Calculated properties

PdNi₃GeSi (Pmma, orthorhombic) was studied in r2SCAN meta-GGA, where its electronic density of states near the Fermi level (within about 0.4 eV) equals 0.532 states/eV per atom. Al₄Ga₃N₅As₂ (R3m, rhombohedral) was studied in DFT (PBEsol), where its electronic density of states near the Fermi level (within about 0.4 eV) equals 0.155 states/eV per atom. TaPt3Se8 (P2/m) (+3.6% biaxial strain in the (100) plane, other dimensions held) was studied in r2SCAN meta-GGA (remark: doubtful: the average over energy may be far from the value at the Fermi level itself, and can even change the other way), where its electronic density of states near the Fermi level (within about 0.4 eV) equals 0.348 states/eV per atom. Within DFT (PBE), Sn3C2Ge (P3m1) (at 8 GPa) is found to have an electronic density of states near the Fermi level (within about 0.4 eV) of 0.183 states/eV per atom. Within r2SCAN meta-GGA, Sn₂Si₅C₂Ge₅ (R3m, rhombohedral) (uniaxially strained by +2% along [0001], zero transverse strain) is found to have an electronic density of states near the Fermi level (within about 0.4 eV) of 0.102 states/eV per atom. Y₂Bi₂AsCl (P3m1, trigonal) was studied in optB88-vdW, where its electronic density of states near the Fermi level (within about 0.4 eV) equals 0.695 states/eV per atom. CoPd3Si8 (Cmmm) (on the lattice of CoNi3Si8) was studied in DFT (PBE), where its electronic density of states near the Fermi level (within about 0.4 eV) equals 0.155 states/eV per atom. Within DFT (PBE), Cu₂Sc₃GaO₈ (R3̄m, rhombohedral) (remark: doubtful) is found to have an electronic density of states near the Fermi level (within about 0.4 eV) of 0.502 states/eV per atom and a spin polarisation of the electronic states near the Fermi level of -78.56 %.